Simulation summary

Compound  Space group  System  Method  Computed energy band gap [eV]  experimental value
SnCdSeTe  -  sheet  PW91  0.76  -
GaAlN2  P3m1  +0.75% biaxial strain in the (0001) plane  GW (G0W0@PBE)  3.80  -
trigonal Au-Ag-In compound Au₂AgIn  P3m1  -  MS2  0.00  -
monoclinic ordered Sn₀.₂₅Si₀.₂₅Ge₀.₅  Cm  +1% equibiaxial strain in (001)  PBE0  1.27  -
tetragonal yttrium orthoaluminate (YAlO₃)  I4/mcm  -  B3LYP+D3(BJ)-ATM  5.71  -
monoclinic silver tin phosphide (Ag₃SnP₇)  P2₁/m  +1% equibiaxial strain in (001)  PBEsol  0.45  -
rhombohedral Cd₂AsI  R-3m  -2% equibiaxial strain in (10-10)  PBEsol  0.00  -
cubic hafnium platinum silicide (HfPtSi)  F-43m  +1% equibiaxial strain in (110)  PBE  1.14  -
B20 nickel monosilicide  P2₁3  -0.8% equibiaxial strain in (001)  PBE  0.00  unstrained NiSi (Pnma): band gap = 0 eV (metallic, no gap)
orthorhombic gold bismuth fluoride (AuBiF₄)  Cmmm  -  GW (G0W0@LDA)  2.48  -
W3MoSe4Te4  P3m1  -1% biaxial strain in the (0001) plane  SCAN  0.37  -
monoclinic platinum iridium germanide (PtIr₃Ge₄)  Pm  -  PBEsol  0.00  -
hexagonal tantalum molybdenum sulfide (TaMo₃S₈)  P-6m2  -0.5% equibiaxial strain in (0001)  LDA  0.00  -
LaOBiS₂  -  free-standing 2D crystal, strained +3% along both in-plane axes  RPBE  0.98  -
MgZnSi2O6  Cm  -  optB88-vdW  3.77  -
monoclinic Zn₈S₂Se₃Te₃  Pm  under biaxial strain of -4.5% in the (001) plane, other dimensions fixed  PBE  0.45  -
GeSiO4  Cmmm  on the lattice of TiSiO4  r²SCANh  3.84  -
orthorhombic ordered TiSi₀.₅Ge₀.₅  Pmmm  -  TPSS  0.00  -
AgAsO2  C2/m  -  PBEsol  1.81  -
monoclinic titanium tetrabromide (TiBr₄)  C2/c  -  LDA  1.58  -
trigonal ordered AlSe₀.₇₅S₀.₂₅  P3m1  -  GW (G0W0@PBE)  2.03  -
orthorhombic tungsten molybdenum oxide (W₂MoO₉)  Cmmm  under +2.25% shear between [010] and [100]  PBE0@PBE  2.46  -
LaTaO4  P-4m2  -  HSE06  3.56  -
tetragonal copper hafnium vanadium oxide (Cu₂HfVO₄)  P4/mmm  at the lattice parameters of Li₂HfVO₄  LDA  0.00  -